DFT results

Task: estimate the r²SCAN result for CaCuGa4 (space group Cmcm).
Answer: free-carrier plasma frequency 5.51 eV, √⟨v_F²⟩ 8.81 ×10⁵ m/s, ρλ 15.4 ×10⁻¹⁶ Ω m², minimum plasma frequency 5.15 eV, highest plasma frequency ωp in any direction 6.15 eV and ρλ product along the best axis 13.5 ×10⁻¹⁶ Ω m²

Q: What does r²SCAN give for Y2AgGa (space group Amm2)?
A: The net magnetic moment μ is 0.09 μB/atom.

Q: What does r²SCAN give for YNiAl₃ (space group Pnma)?
A: The bulk modulus B0 is 101 GPa.

Q: What does r²SCAN+rVV10 give for CaIn2Sb2 (space group P63/mmc)?
A: The interband contribution to ε2 at 3 eV is 25 and the interband contribution to ε2 at 5 eV is 7.8.

Q: What does r²SCAN+U give for SrFeF₅ (space group Immm)?
A: The average spin moment per Fe atom including induced moments is 5 μB.

Task: estimate the r²SCAN+rVV10 result for Ag(O₂)₂F (space group C2/m).
Answer: electron effective mass for density of states calculations 2.3 m₀, conduction band effective density of states Nc at room temperature 8.9e+19 per cm³, separation between the lowest conduction band and the next one of the same spin 0.44 eV, hole effective mass 1.8 m₀, density-of-states mass md* for holes 2.6 m₀ and valence-band effective DOS at room temperature 1.1e+20 per cm³

Task: estimate the r²SCAN result for TiNbMoAl (space group P4mm).
Answer: elastic shear modulus 76.9 GPa, E-modulus 199 GPa, lateral contraction ratio ν 0.29, D_calc 6.67 g/cm3, K 161 GPa and universal anisotropy 0.07
Experimentally, TiNbMoAl (bcc, Im-3m) has a density of 6.5 g/cm³.

Q: What does r²SCAN give for AcAlF₆ (space group R-3m)?
A: The ΔHf is -4.22 eV/atom.

Q: What does r²SCAN give for Ba₂AgInO₄ (space group P4/mmm)?
A: The ΔE(VB1–VB2) is 0.33 eV.

Task: estimate the r²SCAN result for NaPaN2 (space group R-3m).
Answer: me* in the ab plane 6.5 m₀ and me* along c 2.0 m₀

Q: What does r²SCAN give for Ca₂Ni₄PtAs₃ (space group P-4m2)?
A: The ΔHf is -0.65 eV/atom.

Q: What does r²SCAN give for La₆Co₂Ga (space group Immm)?
A: The free-carrier plasma frequency is 1.91 eV, the √⟨v_F²⟩ is 2.04 ×10⁵ m/s, the ρλ is 30.8 ×10⁻¹⁶ Ω m², the minimum plasma frequency is 1.68 eV, the highest plasma frequency ωp in any direction is 2.10 eV and the ρλ product along the best axis is 26.4 ×10⁻¹⁶ Ω m².

Task: estimate the r²SCAN+rVV10 result for Rb₂NiMnS₄ (space group Fddd).
Answer: density of states at the Fermi energy 0.35 per eV per atom

Q: What does r²SCAN give for Cd₄Be₃Si₃O₁₂Te (space group P-43n)?
A: The me* is 0.39 m₀.

Q: What does r²SCAN give for La₃Cu₄Zn₂ (space group C2/m)?
A: The real dielectric function ε1(633 nm) is -13 and the imaginary part of the dielectric constant at a wavelength of 633 nm is 8.0.

Task: estimate the r²SCAN result for Zr3Ir2PtAl3 (space group P-62m).
Answer: closest Pt–Al contact distance 2.57 angstrom, closest Ir–Al contact distance 2.68 angstrom and closest Zr–Ir contact distance 2.80 angstrom

Q: What does r²SCAN give for La₄NiIr₃ (space group Pmm2)?
A: The closest Ni–Ir contact distance is 2.61 angstrom, the dNN(Ir–Ir) is 2.95 angstrom and the closest La–Ir contact distance is 2.95 angstrom.

Q: What does r²SCAN+U give for MgFeRhO₄ (space group P4₁22)?
A: The mean Bader atomic volume of magnesium is 4.4 Å³, the mean Bader atomic volume of iron is 9.8 Å³, the mean Bader atomic volume of rhodium is 11.5 Å³ and the mean Bader atomic volume of oxygen is 12.3 Å³.

Q: What does r²SCAN give for La₄RhSi₃ (space group Pmm2)?
A: The elastic shear modulus is 20.2 GPa, the E-modulus is 54.9 GPa, the lateral contraction ratio ν is 0.36, the D_calc is 6.04 g/cm3, the K is 61.9 GPa and the universal anisotropy is 2.1.

Q: What does r²SCAN shifted to the HSE06 gap give for Bi₂InNbO₇ (space group Imma)?
A: The E_onset (direct absorption, α = 1/μm) is 3.48 eV, the calculated absorption edge offset above Eg is 0.38 eV, the E_onset (direct absorption, α = 10/μm) is 3.80 eV, the linear absorption coefficient (direct transitions, 589 nm) is 0.00 per μm and the ideal solar cell efficiency η (thickness L = 0.5 μm, direct absorption) is 1.4 %.

Task: estimate the r²SCAN result for Sr5Si2N6 (space group C2/m).
Answer: me* at 4° from the (100) plane normal 0.42 m₀, me* along b 0.45 m₀ and electron effective mass along a direction 4° from [001] 0.55 m₀

Task: estimate the r²SCAN result for BaMnS3 (space group C2/c).
Answer: largest local spin moment inside an integration sphere 2.91 μB and ΔE (lowest non-altermagnetic order minus lowest altermagnetic order) -7.9 meV per magnetic atom

Task: estimate the r²SCAN+U result for FeCr₂TiO₆ (space group P1).
Answer: bulk modulus divided by modulus of rigidity 2.47, longitudinal speed of sound 8.11 km s⁻¹, speed of sound (transverse waves) 4.16 km s⁻¹, average sound speed v_avg 4.66 km s⁻¹, Debye temperature θD 641 K and glass limit of κ_lat 2.0 W/(m·K)

Q: What does r²SCAN give for Pd₂SnS₃ (space group P-3m1)?
A: The Pd-4d N(EF) per eV per Pd atom is 0.46, the Sn-5s N(EF) per eV per Sn atom is 0.16, the Sn-5p N(EF) per eV per Sn atom is 0.44 and the S-3p N(EF) per eV per S atom is 0.30.